Calculated properties

According to HSE06 hybrid DFT, Ca2PtO4 in Cmmm has a formation energy of -2.09 eV per atom.